Computed values

r²SCAN run on Cs2RhF4Cl2 in I4/mmm, (100) facet, 10.4 Å film finished: ionisation energy = 6.59 eV